{"compound": "Si", "system": "substitutional Nb (Nb(Si)), charge -1, spin 1, about Td symmetry, nucleus: Si with 4 Si at 2.34 to 2.36 Å, 3.89 Å from the atom with the most spin, mean of 12 alike", "method": "hybrid DFT (HSE06)", "net unpaired spin inside the atomic Voronoi polyhedron [electrons]": 0.015, "local s-channel spin population (PAW-sphere projection) [electrons]": 0.005, "p-orbital spin population in the atom's PAW sphere [electrons]": 0.004}